DFT results

1. orthorhombic Cu2Hf2O5 in Immm: r²SCAN formation energy -2.42 eV/atom
2. LaTa2NbN6 in Pnma: r²SCAN formation energy -1.35 eV/atom